First-principles data

crystal  symmetry  theory  density of states within about 0.4 eV of the Fermi level [states/eV per atom]
ScZr4Se8  R-3m  optB88-vdW  0.450